crystal & space group & system & method & energy relative to the P2/m ordering [meV/atom] \\
\hline
Y2GaAlN4 & Imma & Imma order with 62% unlike pairs & DFT (LDA) & 73.14 \\